When SiI₂CH₂CHCH₂* → SiICH₂CHCH₂* + I* on Co/Si-terminated CoSi₂(110) is calculated with r2SCAN+rVV10//rev-vdW-DF2 (remark: not checked against measurements; the surface itself rearranges), the reaction energy with each species adsorbed separately is -0.20 eV. We ran HSE06 on La on Hf's site next to Ti on Hf's site in HfZrO4 (Pc) (an ordered alloy, in its lowest form at each charge) (remark: not checked against measurements) and found that its algebraically smallest eigenvalue of Pij, the elastic dipole tensor, in the -1 charge state with EF at the valence-band edge (positive if the crystal expands) is 10.7 eV, its P2 (principal elastic dipole components ordered P1 ≤ P2 ≤ P3, positive = expansive), q = -1, EF = E_VBM is 13.5 eV and its elastic dipole tensor, max. principal value (q = -1, EF at VBM, > 0 for expansion) is 22.9 eV. We ran ωB97M-V/SMD//B3LYP-D4 on the aqueous cleavage of the Si-Si bond of Si(OH)-Si at a corner of a ten-atom cage cut from silicon and capped with H, as on a (111) face (a cluster model of silicon) by water (helped by H3PO4) (3 further explicit waters, etchant at 1 mol/L, associative path) (remark: this method missed its lab check) and found that its free energy of activation ΔG_act (25 °C, max. rise from reactants or any prior minimum) is 102.6 kJ mol⁻¹, its log10 of the reaction rate per bond in 1/s from the Eyring equation at 25 °C with 1 M etchant is -5.2 and its per-bond log_10(k_TST/L mol⁻¹ s⁻¹) at 25 °C in the dilute limit is -5.2. When Cd_Hf in hafnium oxide (HfO₂) (P4₂/nmc) is calculated with DD-RSH-CAM (remark: a further charge may be stable), the highest thermodynamically stable charge state is 0.00 e and the minimum stable charge q_min is -2 e.